Relaxed structures from a DFT study of P on B's site at the As core of the 30° Shockley partial in BAs (F-43m)

They can include metastable forms and reference structures, such as a clean host or a free molecule. Learned potentials proposed many of the starting structures, and made any amorphous part.

The defect in the dipole's cell (As288B287P, charge +2), relaxed in r2SCAN:
576
Lattice="18.0959 -16.6167 0.8433 17.1672 16.6167 -0.6945 0 0 13.5337" pbc="T T T"
As 10.562 7.959 -0.265
B 12.534 8.639 -0.168
B 24.262 8.649 -0.216
B 14.582 3.105 -0.056
As 14.53 5.18 -0.114
As 20.402 5.181 -0.094
B 16.486 5.865 -0.092
B 22.341 5.879 -0.139
As 16.465 7.939 -0.106
As 22.322 7.943 -0.15
B 18.42 8.623 -0.102
As 12.547 10.723 -0.147
As 18.423 10.695 -0.077
B 14.521 11.399 -0.087
B 20.375 11.376 -0.097
As 18.513 2.416 -0.02
B 20.449 3.111 -0.046
As 20.391 13.445 -0.038
As 14.568 13.475 -0.015
B 16.539 14.167 0.009
As 10.862 -0.382 0.133
As 16.67 -0.349 0.088
B 12.775 0.332 0.077
B 18.6 0.342 0.068
B 10.94 -2.455 0.237
B 22.66 -2.409 0.226
As 24.714 -5.854 0.383
B 9.045 -5.251 0.381
As 9.036 -3.203 0.36
As 26.688 -3.019 0.423
As 7.094 -5.919 0.494
B 26.685 -5.132 0.474
B 5.168 -2.499 0.628
B 28.706 -2.376 0.774
B 3.287 0.363 0.844
As 5.125 -0.423 0.981
As 34.759 -0.355 0.98
B 32.846 0.354 1.025
As 3.539 2.439 1.023
B 5.551 3.119 1.14
As 28.851 -0.297 1.159
As 5.6 5.204 1.179
B 29.116 3.184 1.298
As 29.142 5.234 1.326
B 7.592 5.858 1.33
B 25.256 5.917 1.441
As 25.242 7.967 1.446
B 9.571 8.662 1.394
As 9.654 2.371 1.512
As 27.183 2.521 1.488
As 11.57 5.175 1.5
As 23.325 5.197 1.539
As 13.518 7.948 1.54
As 21.439 2.422 1.645
B 11.612 3.096 1.569
B 23.365 3.129 1.582
As 17.472 5.177 1.609
B 13.533 5.868 1.559
B 19.419 5.865 1.598
As 19.397 7.934 1.586
B 15.483 8.63 1.582
B 21.344 8.622 1.555
As 15.492 10.707 1.608
As 21.341 10.685 1.576
B 17.454 11.392 1.625
As 7.975 -0.488 1.742
B 21.538 0.349 1.729
As 15.578 2.414 1.661
B 17.523 3.104 1.659
As 17.49 13.467 1.692
B 19.446 14.16 1.684
As 13.744 -0.356 1.792
As 19.605 -0.348 1.761
As 25.4 -0.297 1.752
B 9.834 0.314 1.788
B 15.678 0.341 1.766
As 15.79 -14.172 1.863
B 17.746 -13.472 1.853
As 17.799 -11.399 1.915
B 19.762 -10.711 1.935
B 15.87 -7.944 1.948
As 15.854 -5.874 1.932
B 17.802 -5.185 1.924
As 11.907 -3.132 1.934
As 17.756 -3.112 1.872
B 13.837 -2.429 1.878
B 19.702 -2.421 1.871
B 13.917 -10.698 1.961
As 13.923 -8.633 1.976
As 19.783 -8.635 1.956
B 21.748 -7.951 2
As 21.742 -5.871 1.978
B 11.946 -5.201 1.98
B 23.704 -5.175 2.04
As 23.671 -3.094 1.967
B 25.622 -2.359 2.024
As 25.7 -8.658 2.145
B 10.024 -7.966 2.067
As 10.01 -5.909 2.065
B 8.044 -2.506 2.055
As 27.679 -5.854 2.21
B 6.118 -5.254 2.216
B 27.166 0.569 2.177
As 6.133 -3.204 2.266
B 29.664 -5.194 2.376
As 29.705 -3.112 2.453
B 31.705 -2.441 2.526
As 2.35 -0.359 2.535
B 6.307 0.328 2.568
B 0.438 0.354 2.563
As 31.896 -0.355 2.701
B 30.019 0.348 2.783
As 6.543 2.394 2.824
As 30.081 2.451 2.933
B 28.172 5.925 3.033
B 8.577 3.032 3.107
B 26.212 3.286 3.139
As 8.58 5.14 3.068
As 26.211 5.292 3.13
As 10.555 7.953 3.121
B 10.557 5.855 3.156
B 22.347 5.874 3.243
As 22.323 7.938 3.233
B 12.528 8.637 3.218
B 24.269 8.629 3.169
As 12.542 10.724 3.24
As 12.621 2.402 3.305
As 24.329 2.458 3.278
B 14.575 3.102 3.328
B 20.455 3.107 3.335
As 14.526 5.177 3.27
As 20.405 5.178 3.288
B 16.483 5.864 3.291
As 16.464 7.939 3.277
B 18.42 8.625 3.281
As 18.425 10.698 3.306
B 14.516 11.399 3.301
B 20.378 11.385 3.286
As 20.408 13.458 3.347
B 18.618 0.342 3.444
B 24.366 0.367 3.391
As 18.518 2.415 3.361
As 14.56 13.476 3.377
B 16.53 14.167 3.4
As 18.696 -14.173 3.538
B 16.766 -2.423 3.549
As 10.788 -0.382 3.527
As 16.682 -0.349 3.462
As 22.482 -0.338 3.459
B 12.731 0.33 3.469
B 14.847 -13.465 3.578
B 20.675 -13.475 3.567
As 14.883 -11.395 3.633
As 20.734 -11.401 3.63
B 16.833 -10.706 3.615
As 16.847 -8.634 3.636
B 18.801 -7.947 3.642
As 18.789 -5.873 3.626
B 14.872 -5.188 3.621
B 20.744 -5.186 3.649
As 14.827 -3.117 3.571
As 20.699 -3.113 3.589
B 10.916 -2.449 3.626
B 22.647 -2.408 3.613
B 22.71 -10.719 3.7
As 11.005 -8.643 3.737
As 22.736 -8.636 3.71
B 12.948 -7.948 3.676
As 12.931 -5.884 3.661
B 24.711 -7.952 3.804
As 24.716 -5.855 3.766
B 9.028 -5.224 3.775
As 8.997 -3.154 3.76
As 26.703 -3.033 3.8
As 7.092 -5.931 3.88
B 26.69 -5.139 3.855
B 5.191 -2.475 4.003
B 27.226 0.564 4.003
B 28.733 -2.393 4.137
As 5.288 -0.386 4.187
B 3.375 0.347 4.221
As 34.732 -0.354 4.392
As 28.983 -0.32 4.423
B 32.813 0.353 4.439
As 3.549 2.433 4.406
B 5.548 3.119 4.491
B 29.135 3.191 4.646
As 5.597 5.195 4.558
As 27.214 2.513 4.72
As 29.149 5.236 4.695
B 7.584 5.857 4.712
As 25.243 7.961 4.849
B 9.567 8.662 4.779
As 9.622 2.353 4.892
As 11.56 5.165 4.882
As 23.322 5.196 4.931
B 13.527 5.861 4.942
B 25.255 5.914 4.854
As 13.516 7.942 4.923
B 21.342 8.619 4.937
As 25.526 -0.282 5.014
As 15.581 2.414 5.039
As 21.435 2.421 5.037
B 11.595 3.081 4.95
B 17.525 3.104 5.039
B 23.359 3.129 4.974
As 17.473 5.176 4.99
B 19.42 5.864 4.979
As 19.396 7.933 4.968
B 15.481 8.626 4.964
As 15.493 10.703 4.99
As 21.338 10.681 4.96
B 17.455 11.39 5.006
B 15.69 0.34 5.134
B 21.52 0.348 5.136
As 17.496 13.465 5.071
B 19.451 14.162 5.062
B 17.741 -13.471 5.244
As 13.761 -0.358 5.155
As 19.596 -0.349 5.16
B 9.789 0.297 5.229
As 15.782 -14.171 5.255
As 17.797 -11.398 5.301
B 13.921 -10.696 5.339
B 19.76 -10.709 5.321
As 19.783 -8.633 5.341
B 15.872 -7.944 5.33
As 15.856 -5.875 5.314
B 17.802 -5.186 5.307
As 11.913 -3.139 5.307
As 17.756 -3.113 5.254
As 23.684 -3.082 5.346
B 13.842 -2.432 5.254
B 19.7 -2.422 5.257
As 13.926 -8.633 5.356
B 10.028 -7.98 5.443
B 21.748 -7.946 5.386
As 10.018 -5.93 5.433
As 21.745 -5.866 5.362
B 11.95 -5.209 5.358
B 23.711 -5.167 5.422
B 25.648 -2.346 5.387
As 25.697 -8.66 5.529
B 8.041 -2.555 5.524
As 27.675 -5.853 5.597
B 6.113 -5.259 5.598
As 6.116 -3.209 5.652
B 29.656 -5.189 5.766
As 29.691 -3.102 5.849
B 31.684 -2.434 5.918
As 8.037 -0.558 5.925
As 2.379 -0.358 5.886
B 6.227 0.334 5.888
B 0.471 0.353 5.931
As 31.798 -0.341 6.117
B 29.849 0.382 6.206
As 6.527 2.396 6.187
As 30.03 2.465 6.324
As 8.576 5.139 6.45
B 28.181 5.903 6.413
B 8.569 3.033 6.488
B 26.273 3.115 6.512
As 26.245 5.198 6.508
B 10.554 5.852 6.538
As 10.555 7.95 6.502
B 22.34 5.875 6.627
As 22.32 7.937 6.617
B 12.528 8.634 6.599
B 24.262 8.635 6.551
As 12.544 10.72 6.62
B 24.515 0.378 6.74
As 12.633 2.403 6.681
As 18.514 2.414 6.744
As 24.351 2.439 6.654
B 14.583 3.105 6.708
B 20.449 3.109 6.719
As 14.529 5.179 6.652
As 20.401 5.179 6.672
B 16.485 5.865 6.674
As 16.465 7.939 6.66
B 18.42 8.624 6.664
As 18.423 10.696 6.689
B 14.519 11.397 6.68
B 20.375 11.381 6.669
As 20.399 13.454 6.728
As 16.678 -0.351 6.843
As 22.561 -0.338 6.82
B 12.802 0.331 6.836
B 18.605 0.341 6.828
As 14.566 13.474 6.752
B 16.536 14.167 6.776
As 18.705 -14.173 6.918
B 20.677 -13.475 6.944
B 16.766 -2.425 6.931
As 10.899 -0.385 6.896
B 14.823 -13.471 6.967
As 14.874 -11.397 7.019
As 20.736 -11.401 7.011
B 16.828 -10.708 7.001
As 16.845 -8.634 7.02
B 18.801 -7.947 7.027
As 12.933 -5.892 7.042
As 18.79 -5.872 7.009
B 14.873 -5.192 7.003
B 20.747 -5.184 7.033
As 14.83 -3.121 6.951
As 20.706 -3.108 6.971
B 10.942 -2.471 7.006
B 22.66 -2.409 6.993
B 22.711 -10.722 7.079
As 11.006 -8.661 7.117
As 22.736 -8.638 7.094
B 12.948 -7.957 7.058
As 9.051 -3.281 7.134
B 24.709 -7.952 7.187
As 24.713 -5.854 7.151
B 9.057 -5.305 7.154
B 26.684 -5.132 7.241
As 26.688 -3.019 7.191
As 7.093 -5.939 7.258
B 5.173 -2.474 7.376
B 28.705 -2.376 7.541
As 5.21 -0.37 7.517
B 3.326 0.353 7.604
As 34.756 -0.354 7.748
B 32.844 0.354 7.795
As 3.542 2.435 7.789
As 28.85 -0.297 7.927
B 5.549 3.11 7.87
As 5.598 5.189 7.939
B 29.116 3.184 8.065
As 29.142 5.234 8.092
B 7.584 5.854 8.095
B 25.256 5.91 8.209
As 25.244 7.957 8.213
B 9.568 8.66 8.16
As 9.655 2.362 8.264
As 27.182 2.521 8.256
B 11.616 3.091 8.33
B 23.364 3.126 8.349
As 11.569 5.171 8.262
As 23.324 5.193 8.306
B 13.533 5.866 8.324
As 13.518 7.946 8.306
B 15.482 8.629 8.348
B 21.344 8.618 8.321
As 21.341 10.68 8.34
As 15.585 2.415 8.423
As 21.438 2.421 8.412
B 17.527 3.105 8.424
As 17.474 5.177 8.374
B 19.42 5.864 8.364
As 19.397 7.933 8.352
As 15.492 10.706 8.374
B 17.453 11.392 8.39
B 19.446 14.159 8.445
As 13.788 -0.36 8.541
As 19.604 -0.348 8.527
As 25.399 -0.297 8.52
B 15.705 0.341 8.521
B 21.537 0.348 8.496
As 17.49 13.467 8.456
As 15.789 -14.171 8.632
B 17.746 -13.472 8.622
As 17.757 -3.112 8.637
B 13.856 -2.435 8.637
B 19.703 -2.422 8.638
As 8.094 -0.579 8.6
B 9.917 0.311 8.568
As 17.798 -11.399 8.684
B 13.917 -10.699 8.728
B 19.761 -10.712 8.703
As 13.924 -8.635 8.743
As 19.782 -8.635 8.725
B 15.87 -7.945 8.715
As 15.855 -5.875 8.698
As 21.741 -5.871 8.747
B 11.958 -5.219 8.741
B 17.802 -5.185 8.691
As 11.932 -3.15 8.69
As 23.67 -3.094 8.735
B 10.036 -8 8.828
B 21.747 -7.951 8.77
As 10.033 -5.961 8.821
B 23.703 -5.174 8.808
B 8.079 -2.604 8.83
B 25.621 -2.359 8.791
As 25.697 -8.662 8.912
B 27.165 0.569 8.945
As 27.678 -5.855 8.977
B 6.119 -5.262 8.975
As 6.131 -3.212 9.009
B 29.662 -5.195 9.143
As 29.704 -3.113 9.22
B 6.304 0.309 9.172
B 31.704 -2.441 9.293
As 2.365 -0.362 9.275
B 0.449 0.351 9.325
As 31.895 -0.355 9.468
B 30.018 0.349 9.552
As 6.562 2.372 9.551
As 30.08 2.453 9.702
As 8.585 5.135 9.829
B 28.173 5.921 9.804
B 8.591 3.023 9.866
B 26.211 3.285 9.908
As 26.21 5.29 9.9
B 10.56 5.853 9.92
As 10.556 7.952 9.885
B 24.269 8.624 9.936
As 24.328 2.457 10.046
As 14.533 5.181 10.035
B 22.347 5.873 10.01
As 16.466 7.94 10.043
As 22.323 7.935 10
B 12.529 8.637 9.984
B 18.421 8.624 10.047
As 12.542 10.724 10.006
B 20.377 11.379 10.05
As 12.642 2.406 10.064
As 18.519 2.415 10.129
B 14.588 3.108 10.092
B 20.455 3.107 10.102
As 20.406 5.178 10.055
B 16.487 5.867 10.057
As 18.425 10.696 10.071
B 14.517 11.399 10.068
As 20.403 13.448 10.104
As 14.56 13.476 10.143
As 16.687 -0.349 10.232
As 22.48 -0.338 10.227
B 12.821 0.335 10.212
B 18.62 0.342 10.213
B 24.364 0.367 10.159
B 16.532 14.167 10.165
As 18.7 -14.175 10.305
B 14.846 -13.464 10.346
B 20.679 -13.478 10.331
As 14.834 -3.119 10.339
B 16.77 -2.423 10.317
As 10.927 -0.383 10.258
As 14.882 -11.394 10.402
As 20.735 -11.405 10.397
B 16.832 -10.706 10.383
As 16.846 -8.633 10.404
B 12.95 -7.951 10.445
B 18.8 -7.946 10.41
As 12.936 -5.888 10.431
As 18.788 -5.873 10.394
B 14.875 -5.19 10.39
B 20.743 -5.186 10.418
As 20.698 -3.112 10.357
B 10.955 -2.47 10.378
B 22.645 -2.408 10.38
B 22.713 -10.73 10.46
As 11.009 -8.651 10.51
As 22.738 -8.642 10.479
As 24.715 -5.856 10.533
B 9.06 -5.305 10.523
As 9.061 -3.274 10.489
B 24.71 -7.953 10.57
As 7.097 -5.937 10.641
B 26.69 -5.139 10.622
As 26.703 -3.033 10.567
B 5.187 -2.5 10.737
As 5.26 -0.422 10.824
B 27.225 0.564 10.772
B 28.733 -2.393 10.904
B 3.372 0.342 10.978
As 34.738 -0.355 11.154
As 28.982 -0.32 11.19
B 32.817 0.353 11.205
As 3.556 2.424 11.173
B 5.566 3.082 11.24
As 5.608 5.184 11.321
B 29.134 3.192 11.416
As 27.214 2.513 11.489
As 29.148 5.238 11.467
B 7.594 5.854 11.475
B 9.57 8.662 11.545
As 8.214 -0.633 11.584
As 9.665 2.354 11.646
As 11.573 5.172 11.645
B 25.254 5.916 11.623
As 25.243 7.965 11.619
B 11.62 3.092 11.714
B 23.359 3.13 11.742
As 23.322 5.197 11.699
B 13.536 5.867 11.707
B 19.422 5.866 11.746
As 13.52 7.946 11.689
As 19.398 7.936 11.734
B 15.484 8.628 11.731
B 21.346 8.623 11.703
As 21.344 10.688 11.724
As 25.525 -0.282 11.781
As 15.584 2.415 11.809
As 21.434 2.422 11.805
B 17.527 3.106 11.808
As 17.474 5.178 11.758
As 15.495 10.704 11.756
B 17.457 11.389 11.773
As 17.496 13.464 11.837
B 19.455 14.155 11.825
As 13.772 -0.357 11.935
As 19.593 -0.348 11.931
B 9.949 0.298 11.936
B 15.696 0.342 11.91
B 21.518 0.348 11.905
As 15.783 -14.172 12.022
B 17.742 -13.473 12.01
As 17.755 -3.112 12.025
B 13.849 -2.431 12.023
B 19.699 -2.421 12.026
As 17.797 -11.399 12.068
B 13.921 -10.695 12.108
B 19.761 -10.71 12.086
As 13.925 -8.632 12.128
As 19.783 -8.633 12.107
B 15.871 -7.943 12.099
As 15.854 -5.873 12.085
As 21.745 -5.867 12.129
B 11.954 -5.209 12.128
B 17.801 -5.185 12.076
As 11.923 -3.139 12.08
As 23.683 -3.082 12.112
B 10.03 -7.982 12.22
B 21.749 -7.948 12.152
As 10.023 -5.935 12.214
B 23.711 -5.168 12.188
B 8.098 -2.576 12.196
B 25.647 -2.347 12.154
As 25.699 -8.66 12.294
As 27.676 -5.853 12.363
B 6.121 -5.241 12.364
As 6.138 -3.178 12.399
B 29.657 -5.188 12.532
As 29.691 -3.102 12.615
As 2.386 -0.369 12.646
B 31.686 -2.434 12.685
B 0.477 0.351 12.694
P 6.552 0.219 12.833
As 31.8 -0.341 12.882
B 29.85 0.381 12.972
As 6.606 2.533 12.995
As 30.031 2.465 13.091
As 8.602 5.164 13.214
B 28.179 5.909 13.186
B 8.643 3.061 13.264
B 26.273 3.117 13.279
As 26.245 5.201 13.276
B 10.574 5.866 13.304
As 24.351 2.44 13.421
B 24.515 0.379 13.507
As 12.632 2.405 13.454
As 22.562 -0.338 13.587
As 18.708 -14.175 13.683
B 14.823 -13.471 13.733
B 20.682 -13.476 13.708
As 14.825 -3.117 13.726
As 20.706 -3.108 13.738
B 16.762 -2.423 13.703
As 14.874 -11.397 13.786
As 20.738 -11.402 13.776
B 16.828 -10.708 13.767
B 22.715 -10.729 13.843
As 16.845 -8.634 13.787
B 12.946 -7.952 13.83
B 18.801 -7.946 13.793
As 12.928 -5.885 13.817
As 18.79 -5.871 13.776
B 14.87 -5.189 13.775
B 20.747 -5.183 13.8
As 11.002 -8.651 13.895
As 22.738 -8.641 13.858
B 24.711 -7.953 13.953
